Calculated properties

| formula | space group | method | result |
|---|---|---|---|
| two-layer pseudowollastonite (monocalcium silicate) | - | r²SCAN | minimum first-shell distance around Ca 2.272 Å; maximum distance from Ca to its first-shell neighbors 2.650 Å |
| diphosphorus trisulfide (P2S3) | P-1, No. 2 | r2SCAN+D3(BJ) | conduction-band effective mass 1.03 mₑ |